Computed values

B2 YMg (Pm-3m) / DFT (PBE) / DOS within ~0.2 eV of E_F: 1.229 states/eV per atom / mean Fermi velocity ⟨v_F⟩: 3.330 10⁵ m/s
orthorhombic PdAuSn8 (C222, #21) / PET-MAD-S 1.6 (machine-learned potential) / atomic volume: 24.9 Å3/atom
trigonal TaReSe3Te (P3m1, #156), pressurized to 1.5 GPa / PBE+D3(BJ) (remark: doubtful) / largest single-site spin moment (m_max): 0.308 Bohr magnetons
Sb2SeTe2, sheet / DFT (PBE) (remark: doubtful) / E_vac − E_CBM: 4.22 eV
CoCuSn2 (P-6m2) / DFT (PBEsol) / atomic volume: 17.3 Å3/atom
AuCu3-type YTl3 (Pm-3m) / WC / mean Fermi velocity ⟨v_F⟩: 7.128 10⁵ m/s
monoclinic HfTa2Mo2C5 (C2/m, #12) / DFT (PBEsol) / DOS within ~0.2 eV of E_F: 0.300 states/eV per atom
tetragonal Ru2GeSi (P4/mmm, #123), (110) plane strained biaxially by -1% / MACE-MPA-0 (machine-learned potential) / strain-induced change in total energy: 3.286 meV per atom / average in-plane stress (tensile positive): -4.101 GPa
tetragonal Rb2KNiF5 (P4/mbm, #127) / PBE+U / E_f: -2.58 eV per atom
hexagonal ZnAg3 (P63/mmc, #194) / SevenNet-l3i5 (machine-learned potential) / atomic volume: 17.2 Å3/atom
Zr3TiO8 (P-43m) / DFT (PBEsol) / static dielectric constant κ: 31.2
rhombohedral SrSiSb (R3, #146) / DFT (PBEsol) / DOS within ~0.4 eV of E_F: 0.442 states/eV per atom
trigonal SnMgSeTe (P3m1, #156) / PET-MAD-S 1.6 (machine-learned potential) / modulus of rigidity (Hill average): 5.23 GPa / modulus of elasticity (Hill average): 14.85 GPa / elastic stiffness constant C11: 49.36 GPa / elastic stiffness constant C12: 47.32 GPa / elastic stiffness constant C13: 16.34 GPa / elastic stiffness constant C33: 34.45 GPa
orthorhombic SnO (Pmn21, #31) / PBE+D3(BJ) / mass per unit volume: 5.974 g/cm3 / ⟨d_NN⟩: 2.149 Å / a-axis length: 3.347 Å / lattice constant b: 5.715 Å / minimum pair distance r_min around Sn sites: 2.149 Å; vs experimental value: SnO (tetragonal, PbO (red) type, P4/nmm): density = 6.25 g/cm³
alpha-Ge3N4, uniaxially strained by +1.2% along [0001] / HSE06@PBE / calculated minimum direct energy gap: 3.745 eV
orthorhombic PdPtTe2 (Pmmm, #47), uniaxial ε_[001] = +3%, ε_⊥ = 0 / SCAN / calculated band gap E_g: 0.00 eV